* AgNaCl2 [P3m1], Mn on the Ag site (site 2 of 3), substituted fraction x = 1/9: DFT (LDA) (remark: doubtful: the moment doesn't fit the electron count, so bands are partly filled on this k-mesh) total magnetization of the cell 4.444 μ_B, maximum local spin moment 4.301 μ_B
* FeB-type TiSi [Pnma], (100) surface, 16.3 Å film: DFT-PBE DOS near E_F (about ±0.2 eV) 0.523 states/eV per atom